First-principles data

crystal; space group; functional; average energy of a set of vacancies [eV]
TiNi6Si; Fm-3m; r2SCAN; 1.61